DFT results

Formula  Symmetry  System  Functional  Remark  Formation energy E_f [eV]
Ti2VAu  P4_2/mmc  neutral vanadium-on-Ti antisite defect, 32-atom cell, from the pure elements  PET-OMat-S (machine-learned potential)  -  0.41
ScHf3N2  P-3m1  neutral O_i center, 36-atom cell, from the pure elements  r²SCAN  doubtful  -5.26
Sc3Pd12Al  P4/mmm  neutral B interstitial, 32-atom cell, from the pure elements  MACE-MPA-0 (machine-learned potential)  -  -0.86
CuInGa4Se8  P-42m  neutral H interstitial, 28-atom cell, from the pure elements  LDA  doubtful: it includes the strain energy of another functional's geometry  0.82
W3SnS7Se  P3m1  neutral V_W center (site 2 of 3), 36-atom cell, from the pure elements  PET-MAD-S 1.6 (machine-learned potential)  doubtful: it includes the strain energy of another functional's geometry  5.28
AgRhGeS4  Imma  neutral V_Rh center, 28-atom cell, from the pure elements  r2SCAN+rVV10  -  4.77
Sc3Ni4P4  C2/m  neutral V_P center (6-fold site), 33-atom cell, from the pure elements  LDA  doubtful: it includes the strain energy of another functional's geometry  4.02
Rh3Al4  R-3m  neutral H_i center, 28-atom cell, Rh-rich  PET-MAD-S 1.6 (machine-learned potential)  -  0.19